Simulation summary

When the complex formed by an Al-for-Hf substitution and a Cu interstitial in monoclinic HfO$_2$ (charge +2, atom: O with 1 Cu at 1.81 Å, 1 Al at 2.19 Å and 2 Hf at 2.26 to 2.28 Å, 1.8 Å from the defect) is calculated with r²SCAN ΔSCF (remark: such values missed their lab check; less sure, as charge may have moved towards the hole), the O 1s binding energy shift with respect to the corresponding site in the pristine bulk is 0.97 eV, the O 1s binding energy minus its site-averaged value in the defect-free lattice is 0.73 eV and the final-state term of the O 1s CLS (referenced to the equivalent site in the defect-free bulk) is -0.70 eV. When the reaction Ru(C2H5)Cp(CO)2* → Ru(C2H4)Cp(CO)2* + H* on Ru(10-15) precovered with 11.8 H per nm² (1.69 nm² cell) is calculated with RPBE//rev-vdW-DF2 (remark: the barrier may be too high, as the path starts above the reactants' lowest state; it binds differently on the clean surface), the change in transition-state energy from the clean surface, with both energies relative to the gas is 1.64 eV. We ran r²SCAN+rVV10 on the band of the umbrella of CH3 bonded to Si (the higher in wavenumber of 2 such; 2 modes per cell) at the reacting site after the step O-H* + HfCl4 → O-HfCl3* + HCl on α-cristobalite SiO$_2$(101) with 2.4 trimethylsilyl-capped oxygen atoms and 2.4 OH groups per nm² (1.6 nm² cell) (remark: not checked against measurements; one of several forms of this termination; the product may have lower forms) and found that its infrared intensity per cell for polarization perpendicular to the surface is 13 km/mol. When an O atom (bonded to 1 In and 3 Zn; 3.94 Å from the defect) at an O vacancy (charge +2; the missing O was bonded to 2 In and 2 Zn; nearest metals Zn at 2.3 Å, Zn at 2.4 Å, In at 2.4 Å, In at 2.7 Å and Zn at 2.9 Å) in indium zinc oxide (amorphous, 1 In per 5 Zn) is calculated with r2SCAN (remark: not checked against measurements; a learned potential made the glass; without the cell's charged background, about 0.2 eV higher per unit of positive charge; with the core hole its sign may differ), the ΔE$_B$(O 1s, initial state) with respect to the pristine-film O average is 0.10 eV and the ΔE$_B$(O 1s, initial state) with respect to the same site in the defect-free cell is 0.03 eV.